Computed values

Within PBEsol, Lu2SSe2 (Immm) (+2% uniaxial strain along [001]) is found to have an atomic volume of 25.4 Å^3/atom.

Within r2SCAN, Mn3Al2B2 (Cmmm) (spins alternating (001) planes) is found to have an atomic volume of 10.9 Å^3/atom.